Simulation summary

[r2SCAN] hexagonal titanium(II) telluride [P63/mmc]: Im ε_inter at ħω = 0.5 eV = 37, Im ε_inter at ħω = 0.75 eV = 23, Im ε_inter at ħω = 1 eV = 19, Im ε_inter at ħω = 1.25 eV = 18, Im ε_inter at ħω = 1.5 eV = 12, Im ε_inter at ħω = 2 eV = 8.2
[r2SCAN+rVV10] trigonal HfGeCl6 [P-31c]: energy separation between the two highest valence bands = 0.00 eV
[r2SCAN] monoclinic Ba3Bi2(PO4)4 [C2/c]: effective electron mass in the c direction = 3.1 m₀, effective mass of electrons along the crystallographic b axis = 11 m₀
[r2SCAN + spin-orbit coupling] rhombohedral RbBa3SbO6 [R-3c]: spin-orbit-induced spin splitting in the valence band = 0.00 meV, valence-band spin-splitting constant = 0.00 eV Å, spin splitting ΔCB = 0.00 meV, conduction-band spin-splitting constant α = 0.00 eV Å
[r2SCAN] monoclinic Ca4AgIn [P21/m]: Ag-site Vzz = 4.00 ×10²¹ V/m², ηQ(Ag) = 0.47, In-site Vzz = -4.41 ×10²¹ V/m², ηQ(In) = 0.78, magnitude of the In quadrupole coupling constant = 82.3 MHz, In NQR frequency ν_NQR (highest line) = 13.0 MHz
[r2SCAN+U] rhombohedral LiV2O4 [R-3m]: V 3d contribution to N(EF) in states per eV per V atom = 0.19, O 2p contribution to N(EF) in states per eV per O atom = 0.026
[r2SCAN] hexagonal CsAlPH [P63mc]: magnitude of the H quadrupole coupling constant = 0.061 MHz, H NQR frequency ν_NQR (highest line) = 0.045 MHz
[r2SCAN shifted to the HSE06 gap] cubic Ag7AsS6 [P213]: α at 589 nm (direct transitions only) = 2.0 per μm, η_max of an ideal 0.5 μm thick solar cell (direct transitions only) = 29.0 %
[r2SCAN] tetragonal Fe2IrPt [I4/mmm]: plasma energy ħω_p = 4.72 eV, root-mean-square Fermi velocity = 4.72 ×10⁵ m/s, λ × ρ0 = 11.1 ×10⁻¹⁶ Ω m², minimum plasma frequency = 3.70 eV, max. plasma freq. = 6.28 eV, ρ0λ along the best axis = 6.37 ×10⁻¹⁶ Ω m²
[r2SCAN] Y4Ni3Pd [Pmm2]: Pd-site Vzz = 6.44 ×10²¹ V/m², ηQ(Pd) = 0.73, magnitude of the Pd quadrupole coupling constant = 103 MHz, Pd NQR frequency ν_NQR (highest line) = 28.5 MHz
[HSE06] monoclinic Na2NiCl5 [P21/m]: calculated min. direct gap = 1.58 eV
[r2SCAN] orthorhombic Ce(CN2)F [Cmcm]: F-site Vzz = -4.60 ×10²¹ V/m², ηQ(F) = 0.45